Simulation summary

In4AlGaN6 [Pm] by vdW-DF-C09 (remark: doubtful: it includes the strain energy of another functional's geometry) => ΔH<sub>mix</sub> relative to In<sub>2</sub>GaN<sub>3</sub> (Pm) and In<sub>2</sub>AlN<sub>3</sub> (Pm) 1.044 meV per atom